Calculated properties

## Ru(tmm)(CO)3 adsorbed on Ru(10-15) precovered with 8.9 NH per nm², 1.69 nm² cell, tmm: trimethylenemethane
RPBE//rev-vdW-DF2 results
remark: the same calculation in rev-vdW-DF2 missed its lab check on clean surfaces; it may split as it lands
shift in adsorption energy vs. the clean surface (positive if weaker): 3.56 eV

## amorphous Ga-Zn oxide (Ga:Zn = 1:2), Zn atom (with a share of the trapped electrons; neighbours O at 1.98, 2.10 and 2.16 Å; nearest metal Zn at 2.37 Å; 3.68 Å from the defect) at interstitial H (charge -1; as a hydroxyl; nearest metals Ga at 2.3 Å, Zn at 2.4 Å, Ga at 2.6 Å, Ga at 2.7 Å and Zn at 2.8 Å)
r2SCAN ΔSCF results
remark: not checked against measurements; a learned potential made the glass; it may ionize in a larger cell; metals trap two of the electrons, and in HSE06 such forms are almost never as stable as charge +1; without the cell's charged background, about 0.2 eV higher per unit of positive charge
ΔBE(Zn 2p) relative to the Zn mean in the defect-free film: -0.69 eV

## O vacancy near the interface of HfO2/SiO2 on Si(001) (model 2), d = 1.0 Å from interface 1 (upper Si(001)/a-SiO2 interface) into amorphous SiO2
HSE06 results
remark: one site in one model; shallow levels aren't counted
stable charge q for EV ≤ EF ≤ EC of Si: 0.00 e

## α-aluminum(III) oxide, C_O-Hf_Al associate, minimum-energy configuration at every charge state
HSE06 results
remark: the supercell may bias an open shell's anisotropy; not checked against measurements
formation energy sensitivity to equibiaxial tensile strain in the (001) plane for the defect with charge 0, ∂E_form/∂ε: -415 meV/%
lowest slope of formation energy vs. tensile strain among defect orientations, uniaxial stress along [100], charge 0: -146 meV/%
strain sensitivity of the defect formation energy under [100] uniaxial tensile stress, signed maximum over orientations (q = 0): -144 meV/%

## Al(C2H5)/RuAl(110) with mixed Al/Ru termination
rev-vdW-DF2 results
shortest Al–Ru bond length between adsorbate and surface: 2.46 Å
shortest Al-Al bond length at the adsorbate/surface interface: 2.83 Å
adsorbate Al–C bond length: 1.98 Å
adsorbate C–H bond length: 1.10 Å
length of the C–C bond in the adsorbed state: 1.54 Å

## OH/NH-terminated β-Si3N4(0001) (6.0 OH/nm², 6.0 NH/nm²), etch step (*N)2(*NH)SiF + HF(g) + HF(g) → (*N)(*NH)SiF2 + *NH + HF(g) (HF breaking the Si-N back bond (to *N), with a second HF as the proton's relay), A_cell = 1.50 nm²
HSE06-D3(BJ)//r2SCAN+rVV10 with a ωB97M-V cluster correction results
remark: r2SCAN+rVV10 missed its lab check on barriers; the surface is metastable, as it has a lower form
energy barrier from the adsorbed reactants to the transition state: 1.31 eV

## tellurium-I, Co_i
DD-RSH-CAM results
remark: this charge state isn't settled
closest cobalt–tellurium distance, charge state +1: 2.71 Å

## gallium zinc oxide (amorphous, 2 Ga per 1 Zn), O atom (bonded to 2 Ga and 1 Zn; to 3 Ga and 1 Zn without the defect; 2.61 Å from the defect) at an O vacancy holding one H (charge +1; as H on metal; the missing O was bonded to 2 Ga and 1 Zn; nearest metals Ga at 1.7 Å, Zn at 2.0 Å, Ga at 2.5 Å, Zn at 2.9 Å and Ga at 3.1 Å)
HSE06 on r2SCAN geometries results
remark: such values missed their lab check; a learned potential made the glass; includes a lasting rearrangement of the glass
¹⁷O quadrupolar coupling constant C_Q: 5.69 MHz